{"compound": "hexagonal LaLuNi6Cu4", "space_group": "P6/mmm", "method": "HISS+SOC", "calculated electronic band gap [eV]": 0.0}
{"compound": "stannite-type Cu2ZnGeS4", "system": "-1.5% biaxial (001) strain at constant perpendicular cell length", "method": "HSE06", "calculated electronic band gap [eV]": 1.8, "experiment": "unstrained Cu2ZnGeS4 (stannite, I-42m): band gap = 2.25 eV (300 K, direct)"}
{"compound": "monoclinic ZrWSn2S8", "space_group": "C2/m", "method": "HSE06", "calculated electronic band gap [eV]": 0.0}
{"compound": "rhombohedral Cd2Be2S3Se", "space_group": "R3m", "method": "PBEsol", "calculated electronic band gap [eV]": 1.6}
{"compound": "tetragonal BaMg2P2", "space_group": "I4/mmm", "method": "r2SCAN+rVV10", "calculated electronic band gap [eV]": 1.0}
{"compound": "monoclinic NiSc2S4", "space_group": "C2/m", "method": "HSE06", "remark": "not the ground state", "calculated electronic band gap [eV]": 2.2}
{"compound": "monoclinic AlB5P5As", "space_group": "Pm", "system": "+1% axial strain in the [010] direction", "method": "LDA", "remark": "doubtful: the gap is so narrow that the bands may be crossed or inverted", "calculated electronic band gap [eV]": 0.0}
{"compound": "6H-SiC", "space_group": "P63mc", "system": "+0.5% biaxial strain in the (10-10) plane", "method": "LC-ωPBE", "calculated electronic band gap [eV]": 7.8, "experiment": "unstrained SiC (6H, P63mc): band gap = 2.9 eV (298 K)"}